According to DFT-r2SCAN, K2CuP (Cmcm) (temperature: 300, doping: 20) has an n-type conductivity mass at 300 K and a doping level of 10²⁰ cm⁻³ of 0.48 m_e, a complexity factor (n-type, 10²⁰ carriers/cm³, 300 K) of 1.2, a (S²σ)_max for electron doping (CRTA, τ = 10 fs, T = 300 K) of 3.5 μW/(cm K²), a (S²σ)_max for electron doping along the highest-PF axis (CRTA, τ = 10 fs, T = 300 K) of 7.0 μW/(cm K²), an n-type PF_best/PF_worst at 300 K and the optimal doping for the best axis of 4.1 and a hole conductivity effective mass m*_c (p = 10²⁰ cm⁻³, T = 300 K) of 3.02 m_e. According to DFT-r2SCAN, LiCaBi (P-62m) (temperature: 300, doping: 20) has an n-type conductivity mass at 300 K and a doping level of 10²⁰ cm⁻³ of 0.33 m_e, a complexity factor (n-type, 10²⁰ carriers/cm³, 300 K) of 1.8, a (S²σ)_max for electron doping along the highest-PF axis (CRTA, τ = 10 fs, T = 300 K) of 9.7 μW/(cm K²), a hole conductivity effective mass m*_c (p = 10²⁰ cm⁻³, T = 300 K) of 0.43 m_e, a complexity factor (p-type, 10²⁰ carriers/cm³, 300 K) of 1.4 and a maximum p-type power factor along the best axis at 300 K (τ = 10 fs) of 3.9 μW/(cm K²). According to DFT-r2SCAN, cubic Ca2Sn (temperature: 300, doping: 20) has an n-type conductivity mass at 300 K and a doping level of 10²⁰ cm⁻³ of 0.51 m_e, a complexity factor (n-type, 10²⁰ carriers/cm³, 300 K) of 2.6, a (S²σ)_max for electron doping along the highest-PF axis (CRTA, τ = 10 fs, T = 300 K) of 7.8 μW/(cm K²), a hole conductivity effective mass m*_c (p = 10²⁰ cm⁻³, T = 300 K) of 2.30 m_e, a complexity factor (p-type, 10²⁰ carriers/cm³, 300 K) of 3.5 and a maximum p-type power factor along the best axis at 300 K (τ = 10 fs) of 27.4 μW/(cm K²). According to r2SCAN with spin-orbit coupling, CsCaBi (P4/nmm) (temperature: 300, doping: 20) has an n-type conductivity mass at 300 K and a doping level of 10²⁰ cm⁻³ of 0.27 m_e, a (S²σ)_max for electron doping (CRTA, τ = 10 fs, T = 300 K) of 1.7 μW/(cm K²), a (S²σ)_max for electron doping along the highest-PF axis (CRTA, τ = 10 fs, T = 300 K) of 1.8 μW/(cm K²), a hole conductivity effective mass m*_c (p = 10²⁰ cm⁻³, T = 300 K) of 2.63 m_e, a power factor S²σ at optimal hole doping at 300 K for a relaxation time of 10 fs of 9.2 μW/(cm K²) and a maximum p-type power factor along the best axis at 300 K (τ = 10 fs) of 10.8 μW/(cm K²). At the r2SCAN with spin-orbit coupling level, beta-Ag2Te (P21/c) (temperature: 300, doping: 20) shows an n-type conductivity mass at 300 K and a doping level of 10²⁰ cm⁻³ of 0.30 m_e, a (S²σ)_max for electron doping (CRTA, τ = 10 fs, T = 300 K) of 4.5 μW/(cm K²), a (S²σ)_max for electron doping along the highest-PF axis (CRTA, τ = 10 fs, T = 300 K) of 4.9 μW/(cm K²), a hole conductivity effective mass m*_c (p = 10²⁰ cm⁻³, T = 300 K) of 0.46 m_e, a power factor S²σ at optimal hole doping at 300 K for a relaxation time of 10 fs of 5.6 μW/(cm K²) and a maximum p-type power factor along the best axis at 300 K (τ = 10 fs) of 9.7 μW/(cm K²). At the r2SCAN with spin-orbit coupling level, NaCuSe (P4/nmm) (temperature: 300, doping: 20) shows an n-type conductivity mass at 300 K and a doping level of 10²⁰ cm⁻³ of 0.24 m_e, a (S²σ)_max for electron doping (CRTA, τ = 10 fs, T = 300 K) of 1.3 μW/(cm K²), a (S²σ)_max for electron doping along the highest-PF axis (CRTA, τ = 10 fs, T = 300 K) of 1.4 μW/(cm K²), a hole conductivity effective mass m*_c (p = 10²⁰ cm⁻³, T = 300 K) of 0.96 m_e, a power factor S²σ at optimal hole doping at 300 K for a relaxation time of 10 fs of 14.9 μW/(cm K²) and a maximum p-type power factor along the best axis at 300 K (τ = 10 fs) of 22.0 μW/(cm K²). At the DFT-r2SCAN level, Heusler Ru2TiSn (Fm-3m) (temperature: 300, doping: 20) shows an n-type conductivity mass at 300 K and a doping level of 10²⁰ cm⁻³ of 1.03 m_e, a complexity factor (n-type, 10²⁰ carriers/cm³, 300 K) of 11.0, a (S²σ)_max for electron doping along the highest-PF axis (CRTA, τ = 10 fs, T = 300 K) of 48.5 μW/(cm K²), a hole conductivity effective mass m*_c (p = 10²⁰ cm⁻³, T = 300 K) of 0.23 m_e, a complexity factor (p-type, 10²⁰ carriers/cm³, 300 K) of 3.0 and a maximum p-type power factor along the best axis at 300 K (τ = 10 fs) of 6.6 μW/(cm K²).